PET-OMat-S (machine-learned potential) gives ZnAg₂SiTe₄ [I4̄, no. 82] a lowest ω_opt(Γ) (< 0 if imaginary) of 26.82 1/cm.